Calculated properties

compound  symmetry  case  method  remark  mean atomic volume [Å3/atom]
Li3RhO4  Cmmm  +1% biaxial strain in the (010) plane  DFT-HSE06  -  8.8
MnGaGe  P4/nmm  -1.6% axial strain in the [100] direction  BEEF-vdW  doubtful  15.4
TiPtSe₄  P3̄m1  -  optB88-vdW  -  22.7
RuGa2  Fddd  -2% biaxial strain in the (100) plane  DFT-r2SCAN  -  13.6
Sb₄S₃SeTe₂  R3m  -  PET-MAD-S 1.6+D3(BJ) (machine-learned potential)  -  27.3
Ba₄Cu  Pm3̄m  -  SG4  -  51.8
ordered PbGe₀.₅Si₀.₅  P3m1  -  DFT-PBEsol  -  28.9
Be4Te3O  P-43m  -  rMS-RPBEl  -  18.0